FeIr3 (#139); hybrid DFT (HSE06); net magnetic moment: 1.0 μB per atom
Sc6NiRu2Ir3 (C2/m), +3% uniaxial strain along [010]; DFT (r2SCAN); lowest optical phonon at the zone centre (negative if imaginary): 104.8 cm⁻¹